Simulation summary

isolated slab with 8 metal-atom layers built from bulk P21/c ZrO2 in the (110) orientation, 1 O replaced by NH on each surface per 39 Å² cell by r2SCAN+rVV10 (remark: not checked against measurements; sensitive to the arrangement of H) → absolute difference in E_vac between the top and bottom surfaces 0.00 eV, ionization energy shift with respect to the bare film (referenced to the bulk band edge, average of both faces) -0.26 eV
isolated slab with 6 metal-atom layers built from bulk P21/c HfO2 in the (001) orientation, 26 Å² surface cell, 2 NH3 added to each of the top and bottom faces by r2SCAN on r2SCAN+rVV10 geometries (remark: not checked against measurements; sensitive to the arrangement of H) → absolute difference in E_vac between the top and bottom surfaces 0.00 eV